First-principles data

At the r²SCAN level, orthorhombic SrCo<sub>2</sub>NbN<sub>3</sub> in No. 63 shows a ΔH<sub>f</sub> of -0.68 eV per atom.
At the r²SCAN level, orthorhombic In<sub>2</sub>B<sub>3</sub> in No. 71 shows a magnetic moment per atom of 0.00 μB per atom.
At the r²SCAN+rVV10 level, PtSb2S4 in Pnma shows a ΔH<sub>f</sub> of -0.31 eV per atom.
At the r²SCAN+rVV10 level, Y2TaTe5 in P-1 shows a V/N of 32.2 Å³/atom.
At the HSE06 level, monoclinic Si<sub>3</sub>O<sub>4</sub>N<sub>2</sub>H<sub>2</sub> in No. 15 shows a calculated minimum direct band gap of 6.55 eV.
At the r²SCAN level, tetragonal Zr<sub>2</sub>CrAg in No. 85 shows a magnetic moment per atom of 0.00 μB per atom.
According to r²SCAN, monoclinic MnZr<sub>3</sub>N<sub>5</sub> in No. 14 (remark: the magnetic order is undecided) has a highest magnetic moment on any atom of 3.32 μ_B, a saturation magnetic polarisation J<sub>s</sub> of 0.00 T, a magnitude of the spin polarization at the Fermi level of 0.00 % and a min(E<sub>non</sub>-FM) − E<sub>FM</sub> of -3 meV per magnetic atom.
According to HSE06, tetragonal SnF<sub>4</sub> in No. 139 has a calculated energy band gap of 5.64 eV.
At the r²SCAN level, Y2AgCuO4 in Pmm2 shows a crystal density of 6.51 g/cm3, an energy relative to the most stable decomposition products of 67 meV atom⁻¹, a cohesive energy (E<sub>coh</sub>) of 5.84 eV per atom and a total DOS at the Fermi energy of 0.06 per eV per atom.
According to r²SCAN, orthorhombic LaNb<sub>6</sub>Ga<sub>4</sub>B<sub>8</sub> in No. 65 (spin-unpolarized) has a crystal density of 6.68 g/cm3, a cohesive energy (E<sub>coh</sub>) of 6.05 eV per atom and a total DOS at the Fermi energy of 0.376 per eV per atom.
According to r²SCAN+rVV10, tetragonal Co<sub>3</sub>Bi in No. 129 has a V/N of 16.2 Å³/atom.
According to HSE06, monoclinic TlCuFe₂Se₂S₂ in C2/m has a calculated minimum direct band gap of 1.67 eV and a calculated SOC-corrected band gap of 1.50 eV.
At the r²SCAN+U level, monoclinic Mo<sub>2</sub>O<sub>5</sub> in No. 15 shows a max. AM spin splitting of 0.85 eV and a mean altermagnetic band splitting of 0.279 eV.
According to r²SCAN, tetragonal TiCr<sub>2</sub>Ir<sub>3</sub> in No. 132 has a V/N of 14.1 Å³/atom.
According to r²SCAN, NiAuB in Cmcm has a crystal density of 13.26 g/cm3, an energy relative to the most stable decomposition products of 7 meV atom⁻¹, a cohesive energy (E<sub>coh</sub>) of 4.91 eV per atom and a total DOS at the Fermi energy of 0.27 per eV per atom.
According to r²SCAN, tetragonal YRhZnSi in No. 129 has a calculated energy band gap of 0.00 eV.
According to r²SCAN, the (113) surface of Sr2O(O3) in Cmcm (remark: perhaps lowered by a distortion) has a surface energy σ of 0.47 J/m^2.
According to r²SCAN, orthorhombic Be<sub>2</sub>BO<sub>2</sub>(BO<sub>3</sub>) in No. 46 has a magnetic moment per atom of 0.00 μB per atom.
At the r²SCAN level, triclinic BaV<sub>2</sub>Sb<sub>2</sub> in No. 2 shows a V/N of 27.1 Å³/atom.
At the r²SCAN+U level, monoclinic Cs<sub>2</sub>AgCu<sub>2</sub>BeF<sub>10</sub> in No. 8 shows a ΔH<sub>f</sub> of -2.41 eV per atom.
According to r²SCAN, the monoclinic ZrNbO<sub>3</sub>N (1 1 1) surface in No. 4 has a surface energy σ of 1.34 J/m^2.
At the r²SCAN level, BeCN2 in P63cm shows a V/N of 8.1 Å³/atom.
According to a photovoltaic cell's simulation (drift-diffusion, with HSE06's gap and AMSET on r²SCAN's bands), orthorhombic SnO in No. 31 has a η<sub>cell</sub> under lamp irradiation of 1.5 %, a fill factor under lamp illumination of 80 %, a short-circuit current per unit incident power under lamp illumination of 21 mA/W and an open-circuit voltage under lamp illumination of 0.93 V.
According to r²SCAN+DMFT at 780 K with U = 8.5 eV, J = 0.99 eV and a fixed double counting, paramagnetic, Mn5Si3C in P63/mcm (u: 8.5, j: 0.99, double counting: fixed, bands: r2scan, kelvin: 780) has a calculated paramagnetic-phase band gap from dynamical mean-field theory of 0.0 eV.